DFT results

We ran r2SCAN on hR24-WB3 and found that its formation energy from the elements is -0.31 eV/atom.

When chalcopyrite CuGaTe2 (space group I-42d, no. 122) is calculated with r2SCAN, the density is 5.90 g/cc, the E_hull (compound itself excluded from the hull) is -36 meV per atom and the cohesive energy per atom is 3.16 eV/atom. Experiment gives it a density of 5.99 g/cm³ (chalcopyrite) and a cohesive energy of 3.239 eV per atom (heat of atomization).

We ran r2SCAN on the (0001) face of Cs4BaI5 (space group R-3m, no. 166) and found that its surface energy σ is 0.16 J m-2.

When Sc3MgAu4 (space group R-3m) is calculated with the Boltzmann equation for a metal (r2SCAN, scaled by Ziman's formula, with PBEsol's spin-orbit correction), the electrical resistivity due to phonon scattering at 77 K in the Ziman approximation, using r2SCAN with any correction for spin-orbit interaction is 10.65 μΩ·cm.

When the (111) face of MnPd7 (space group Fm-3m, no. 225) is calculated with r2SCAN, the surface energy σ is 1.54 J m-2.

We ran r2SCAN on GaCrO3 (space group C2/c, no. 15) and found that its largest atom-resolved magnetic moment is 2.42 Bohr magnetons, its magnetization is 0.00 T and its energy of the lowest non-ferromagnetic order relative to the ferromagnetic state is -11 meV per magnetic atom.

When Hf2IrGe (space group P21/m, no. 11) is calculated with r2SCAN, the magnetic moment per atom is 0.00 μ_B/atom.

When the (210) face of Li4MgPd6Ag4Si16 (space group F-43m, no. 216) is calculated with r2SCAN (remark: perhaps lowered by a distortion), the surface energy σ is 0.99 J m-2.